DFT results

* magnesium zinc oxide (Mg3ZnO4) (Pm-3m): DFT-r2SCAN density ρ 4.48 g/cc, signed distance to the hull of all other phases (positive above) 23 meV/atom, energy of cohesion 4.86 eV/atom
* Fe-Co compound FeCo (R-3m), (01-12) facet: DFT-r2SCAN specific surface energy 2.28 J/m²
* chalcopyrite ZnGeSb2, (111) facet: r2SCAN+rVV10 (remark: may be polar) specific surface energy 0.76 J/m²
* lithium niobium oxide (LiNb2O5) (Cmcm), (110) facet: DFT-r2SCAN specific surface energy 0.84 J/m²
* AlSb2Se2Cl4 (P-1): DFT-r2SCAN formation energy -1.08 eV/atom
* LaSnBi (Cmcm): DFT-r2SCAN net spin moment 0.00 μB per atom
* Ba2GeSe (Cmcm): DFT-HSE06 calculated electronic band gap 0.00 eV
* calcium iron arsenide (CaFe2As2) (I4/mmm), (103) facet: DFT-r2SCAN specific surface energy 0.68 J/m²
* Cd2As2O7 (Fd-3m): DFT-HSE06 formation energy -1.16 eV/atom
* lithium vanadium nitride (LiV2N3) (P63/mcm): DFT-r2SCAN formation energy -1.12 eV/atom
* potassium copper selenide (KCuSe2) (Pmmm): r2SCAN+rVV10 volume per atom 26.5 Å^3/atom
* SiAs4Se8 (P-4): r2SCAN+rVV10 volume per atom 27.6 Å^3/atom
* Ag-Ga compound Ag3Ga (P-6m2): DFT-r2SCAN formation energy 0.01 eV/atom
* HfMoSi (Pnma), (101) surface: DFT-r2SCAN specific surface energy 2.51 J/m²
* face-centered cubic Pd, no spin: DFT-r2SCAN bulk modulus B 186 GPa; vs measured: Pd (Fm-3m): bulk modulus 180.8 GPa (298 K, isothermal)
* Gd2Cu(SO4)2(TeO3)2 (P-1): r2SCAN+U G 33 GPa, E-modulus 84 GPa